DFT results

Task: estimate the r2SCAN on HSE06 geometries result for F on O's site next to P on Si's site in ZrSiO4 [I41/amd] (charge -1, spin 1/2, about C1 symmetry, nucleus: P with 3 O at 1.62 to 1.65 Å, part of the defect, 3.06 Å from the atom with the most spin) (remark: this charge is never the stable one).
Answer: N↑ − N↓ in the atom's Voronoi cell 0.044 electrons

Q: What does r2SCAN on HSE06 geometries give for a substitutional tungsten impurity at the hafnium site complexed with a substitutional scandium impurity at the hafnium site in baddeleyite-type hafnium dioxide (charge 0, spin 1/2, about C1 symmetry, nucleus: Hf with 7 O at 2.04 to 2.23 Å, 3.42 Å from the atom with the most spin)?
A: The N↑ − N↓ in the atom's Voronoi cell is 0.006 electrons.

Q: What does DD-PBE0 on HSE06 geometries give for a substitutional lanthanum impurity at the zirconium site complexed with a substitutional gallium impurity at the zirconium site in monoclinic zirconium oxide [P2_1/c, #14] (charge -1, spin 1/2, about C1 symmetry, nucleus: La with 7 O at 2.24 to 2.52 Å, part of the defect, 4.44 Å from the atom with the most spin) (remark: this charge is never the stable one)?
A: The N↑ − N↓ in the atom's Voronoi cell is 0.014 electrons.

Q: What does PBEsol on HSE06 geometries give for a substitutional yttrium impurity at the hafnium site complexed with a substitutional tungsten impurity at the hafnium site in ordered Hf0.5Zr0.5O2 [Pc, #7] (polar orthorhombic phase, Hf and Zr in alternate (001) planes, charge 0, spin 1/2, about C1 symmetry, nucleus: Hf with 7 O at 2.08 to 2.22 Å, 3.75 Å from the atom with the most spin)?
A: The N↑ − N↓ in the atom's Voronoi cell is 0.002 electrons.

Q: What does PBEsol on HSE06 geometries give for a substitutional tungsten impurity at the silicon site in 3C-carborundum (3C polytype, charge +1, spin 1/2, about D2d symmetry, nucleus: W with 4 C at 1.99 Å, part of the defect and with the most spin) (remark: not a gapped ground state in this method)?
A: The N↑ − N↓ in the atom's Voronoi cell is 0.517 electrons.

Q: What does hybrid DFT (HSE06) give for a substitutional carbon impurity at the phosphorus site complexed with a substitutional carbon impurity at the phosphorus site in ZB indium(III) phosphide (charge +1, spin 1/2, about Cs symmetry, nucleus: In with 1 C at 2.35 Å, 2 P at 2.61 Å and 1 In at 3.08 Å, 3.75 Å from the atom with the most spin) (remark: this charge is never the stable one)?
A: The N↑ − N↓ in the atom's Voronoi cell is 0.085 electrons, the s contribution to the site's PAW-sphere spin magnetisation is 0.032 electrons, the spin-up minus spin-down p occupation in the atom's PAW sphere is 0.033 electrons and the atomic d spin population ρ_d (PAW sphere) is 0.010 electrons.

Task: estimate the hybrid DFT (HSE06) result for a substitutional scandium impurity at the hafnium site in hafnon (hafnium orthosilicate) (charge 0, spin 1/2, about C1 symmetry, nucleus: Sc with 8 O at 2.08 to 2.71 Å, part of the defect, 2.71 Å from the atom with the most spin) (remark: a lower, rearranged state exists).
Answer: N↑ − N↓ in the atom's Voronoi cell -0.002 electrons, s contribution to the site's PAW-sphere spin magnetisation -0.001 electrons, spin-up minus spin-down p occupation in the atom's PAW sphere -0.001 electrons and atomic d spin population ρ_d (PAW sphere) -0.002 electrons

Q: What does PBEsol on HSE06 geometries give for Se on Si's site next to Zn on Si's site in diamond cubic Si [Fd-3m] (charge +1, spin 1/2, about Cs symmetry, nucleus: Si with 4 Si at 2.35 to 2.37 Å, 2.35 Å from the atom with the most spin, mean of 2 alike) (remark: probably depends on the cell's size)?
A: The N↑ − N↓ in the atom's Voronoi cell is 0.029 electrons.

Q: What does hybrid DFT (HSE06) give for a gallium vacancy complexed with a substitutional oxygen impurity at the phosphorus site in zinc-blende gallium(III) phosphide [F-43m, #216] (charge 0, spin 1, about C3v symmetry, nucleus: P with 4 Ga at 2.36 to 2.37 Å, 3.91 Å from the atom with the most spin, mean of 3 alike)?
A: The N↑ − N↓ in the atom's Voronoi cell is 0.031 electrons, the s contribution to the site's PAW-sphere spin magnetisation is 0.001 electrons and the spin-up minus spin-down p occupation in the atom's PAW sphere is 0.019 electrons.

Q: What does DD-PBE0 on HSE06 geometries give for an oxygen vacancy complexed with a substitutional silicon impurity at the lanthanum site in hexagonal lanthanum(III) oxide (charge +2, spin 1/2, on the O site with 6 La at a mean 2.73 Å, about Cs symmetry, nucleus: La with 7 O at 2.38 to 2.75 Å, 6.13 Å from the atom with the most spin)?
A: The N↑ − N↓ in the atom's Voronoi cell is 0.001 electrons.

Q: What does PBEsol on HSE06 geometries give for a substitutional lanthanum impurity at the aluminum site complexed with a substitutional carbon impurity at the aluminum site in alpha-aluminium oxide [R-3c, #167] (charge 0, spin 1/2, about C1 symmetry, nucleus: La with 10 O at 2.11 to 2.97 Å, part of the defect, 3.17 Å from the atom with the most spin)?
A: The N↑ − N↓ in the atom's Voronoi cell is 0.008 electrons.

Task: estimate the PBEsol on HSE06 geometries result for a substitutional titanium impurity at the silicon site complexed with a substitutional boron impurity at the silicon site in β-trisilicon tetranitride [P6_3/m, #176] (charge 0, spin 1/2, about Cs symmetry, nucleus: Ti with 4 N at 1.86 to 1.96 Å, part of the defect, 1.96 Å from the atom with the most spin).
Answer: N↑ − N↓ in the atom's Voronoi cell -0.005 electrons

Task: estimate the r2SCAN on HSE06 geometries result for an oxygen vacancy complexed with a substitutional fluorine impurity at the oxygen site in cubic yttrium(III) oxide (charge 0, spin 1/2, about C1 symmetry, nucleus: O with 4 Y at 2.21 to 2.29 Å, 4.4 Å from the atom with the most spin).
Answer: N↑ − N↓ in the atom's Voronoi cell 0.051 electrons

Task: estimate the PBEsol on HSE06 geometries result for Pt on Ge's site in diamond-cubic Ge [Fd-3m] (at the measured lattice, charge +1, spin 1/2, about C3v symmetry, nucleus: Ge with 4 Ge at 2.45 Å, 6.14 Å from the atom with the most spin, mean of 3 alike) (remark: sensitive to the k-mesh).
Answer: N↑ − N↓ in the atom's Voronoi cell 0.024 electrons

Q: What does r2SCAN on HSE06 geometries give for substitutional mercury in C (carbon) [Fd-3m, #227] (charge 0, spin 1, about C2v symmetry, nucleus: Hg with 4 C at 1.91 to 1.96 Å, part of the defect, 1.96 Å from the atom with the most spin)?
A: The N↑ − N↓ in the atom's Voronoi cell is 0.274 electrons.

Task: estimate the DD-PBE0 on HSE06 geometries result for Cd on Si's site in zinc-blende SiGe [F-43m] (an ordered alloy, charge 0, spin 1, about C3v symmetry, nucleus: Si with 4 Ge at 2.40 Å, 5.96 Å from the atom with the most spin, mean of 6 alike) (remark: the ground state is unsure; probably depends on the cell's size).
Answer: N↑ − N↓ in the atom's Voronoi cell 0.017 electrons

Task: estimate the hybrid DFT (HSE06) result for sodium in an interstitial position complexed with a substitutional tin impurity at the silicon site in alpha-quartz silicon dioxide [P3_221, #154] (charge 0, spin 1/2, about C1 symmetry, nucleus: Si with 4 O at 1.60 to 1.63 Å, 3.11 Å from the atom with the most spin).
Answer: N↑ − N↓ in the atom's Voronoi cell 0.000 electrons, s contribution to the site's PAW-sphere spin magnetisation -0.001 electrons, spin-up minus spin-down p occupation in the atom's PAW sphere -0.001 electrons and atomic d spin population ρ_d (PAW sphere) 0.001 electrons

Q: What does PBEsol on HSE06 geometries give for a substitutional selenium impurity at the oxygen site in β-gallia (charge +3, spin 1/2, on the O site with 3 Ga at a mean 1.91 Å, about C1 symmetry, nucleus: Se with 1 O at 1.78 Å and 3 Ga at 2.51 to 2.89 Å, part of the defect and with the most spin) (remark: this charge is never the stable one)?
A: The N↑ − N↓ in the atom's Voronoi cell is 0.500 electrons.

Task: estimate the PBEsol on HSE06 geometries result for a substitutional fluorine impurity at the nitrogen site complexed with a substitutional aluminum impurity at the gallium site in α-gallium(III) nitride (charge +1, spin 1/2, about Cs symmetry, nucleus: F with 1 Al at 1.81 Å, part of the defect, 2.66 Å from the atom with the most spin) (remark: this charge is never the stable one).
Answer: N↑ − N↓ in the atom's Voronoi cell 0.124 electrons